Calculations on the aqueous cleavage of the Si-O bond of Si(OH)2-O in the ring Si(OH)2O(Si(OH)2O) (a cluster model of strained SiO2) by F⁻ (associative attack at 1 molar etchant, with 3 more water molecules included explicitly) with ωB97M-V/C-PCM//B3LYP-D4 (remark: this method missed its lab check; the change with temperature is unreliable) yield a log10 k (Eyring, per bond, k in s⁻¹, 80 °C, 1 M etchant) of 8.9.
Calculations on the aqueous oxidation of the Ge-H bond of Ge(GeH3)2(SiH3)-H (a cluster model of SiGe) by peracetic acid (3 further explicit waters, etchant at 1 mol/L, one-step oxidation) with PBE0-D3(BJ)/SMD//B3LYP-D4 (remark: this method missed its lab check; the change with temperature is unreliable; B3LYP-D4 and ωB97M-V disagree, so the saddle may be misplaced; ωB97M-V's barriers for Ge and SiGe are far above those from measured etch rates) yield a log10 k (Eyring, per bond, k in s⁻¹, 80 °C, 1 M etchant) of -2.2.
Calculations on the aqueous cleavage of the Si-O bond of Si(OSiH3)2Cl-OSiH3 (a cluster model of SiO2) by H3PO4 (3 further explicit waters, etchant at 1 mol/L, associative path) with PBE0-D3(BJ)/SMD//B3LYP-D4 (remark: this method missed its lab check; the change with temperature is unreliable) yield a log10 k (Eyring, per bond, k in s⁻¹, 80 °C, 1 M etchant) of 0.3 and a log10 k (Eyring, per bond, k in s⁻¹, 160 °C, 1 M etchant) of 0.3.
Calculations on the aqueous-phase reaction of OH⁻ with Ge(OH)$_3$-GeH$_3$ (Ge cluster model) that breaks the Ge-Ge bond (associative attack at 1 molar etchant, with 3 more water molecules included explicitly) with ωB97M-V/C-PCM//B3LYP-D4 (remark: this method missed its lab check; the change with temperature is unreliable; ωB97M-V's barriers for Ge and SiGe are far above those from measured etch rates) yield a log10 k (Eyring, per bond, k in s⁻¹, 80 °C, 1 M etchant) of 2.3.
Calculations on the aqueous cleavage of the Si-Si bond of SiH(SiH3)2-SiH3 (a cluster model of silicon) by OH⁻ with N(CH3)4⁺ (3 further explicit waters, etchant at 1 mol/L, its parts already together, associative path) with r2SCAN-D4/SMD//B3LYP-D4 (remark: this method missed its lab check; the change with temperature is unreliable) yield a log₁₀(k$_{TST}$/s⁻¹) per bond (80 °C, [preassociated etchant] = 1 M) of 2.2.
With r2SCAN-D4/SMD//B3LYP-D4, we obtain for the Al-N bond-breaking step in wet etching by aqueous HF$_2$⁻ (with AlN in alkali modeled as the [Al(OH)$_3$-NH$_2$]⁻ cluster) (3 added explicit waters, c(etchant) = 1 mol/L, via initial addition of the new group to the metal) (remark: this method missed its lab check; the change with temperature is unreliable; continuum solvation is poor at so high a charge; the metal has fewer neighbors than in many solids, so may react far more easily than its film; the metal may hold too few waters; ωB97M-V's barriers on metals are below measured ones) a log10 k (Eyring, per bond, k in s⁻¹, 80 °C, 1 M etchant) of 10.8.
Calculations on the oxidation of the Si–H bond in the SiGe cluster model Si(GeH$_3$)(OH)$_2$–H by HO$_2$⁻ in water (with 3 extra water molecules treated explicitly, 1 mol L⁻¹ etchant, oxidation via a multistep mechanism) with PBE0-D3(BJ)/SMD//B3LYP-D4 (remark: this method missed its lab check; the change with temperature is unreliable) yield a log10 k (Eyring, per bond, k in s⁻¹, 80 °C, 1 M etchant) of 5.2.
With ωB97M-V/C-PCM//B3LYP-D4, we obtain for the wet-etch step in which aqueous F⁻ breaks the Si-H bond on silicon (modeled as the cluster Si(SiH$_3$)F$_2$-H) (associative attack at 1 molar etchant, with 3 more water molecules included explicitly) (remark: this method missed its lab check; the change with temperature is unreliable) a log10 k (Eyring, per bond, k in s⁻¹, 80 °C, 1 M etchant) of -0.6.
With PBE0-D3(BJ)/SMD//B3LYP-D4, we obtain for the aqueous cleavage of the Si-O bond of Si(OH)2-O in the ring Si(OH)2O(SiH2O) (a cluster model of strained SiO2) by HF with H3O⁺ (3 additional explicit water molecules, 1 M preassociated etchant, associative pathway) (remark: this method missed its lab check; the change with temperature is unreliable) a log₁₀(k$_{TST}$/s⁻¹) per bond (80 °C, [preassociated etchant] = 1 M) of 5.9.
With LC-ωPBE-D3(BJ)/SMD//B3LYP-D4, we obtain for the aqueous cleavage of the Si-Si bond of SiH2(OH)-SiH2PH2 (a cluster model of phosphorus-doped silicon) by F⁻ (associative attack at 1 molar etchant, with 3 more water molecules included explicitly) (remark: this method missed its lab check; the change with temperature is unreliable) a log10 k (Eyring, per bond, k in s⁻¹, 80 °C, 1 M etchant) of 0.8.
With ωB97M-V/C-PCM//B3LYP-D4, we obtain for aqueous hydrolysis of SiF$_3$-OH at the Si–O linkage (associative reaction in pure water with 3 more waters included explicitly) (remark: this method missed its lab check; the change with temperature is unreliable) a log10 of the reaction rate per bond in 1/s from the Eyring equation for pure water at 80 °C of 8.4 and a log10 of the reaction rate per bond in 1/s from the Eyring equation for pure water at 160 °C of 7.7.
With PBE0-D3(BJ)/SMD//B3LYP-D4, we obtain for NH$_4$⁺-assisted cleavage by F⁻ of the Si–O bond in a Si(OSiH$_3$)F$_2$-OSiH$_3$ cluster representing SiO$_2$ in water (3 additional explicit water molecules, 1 M preassociated etchant, associative pathway) (remark: this method missed its lab check; the change with temperature is unreliable) a log₁₀(k$_{TST}$/s⁻¹) per bond (80 °C, [preassociated etchant] = 1 M) of 3.6.